Calculated properties

LDA (SIESTA, on a learned potential's structure, single-ζ) run on Σ5(210) Ir grain boundary with S at both interstitial site 1 and the tight substitutional site finished: specific GB resistivity γ = 1.422 fΩ m²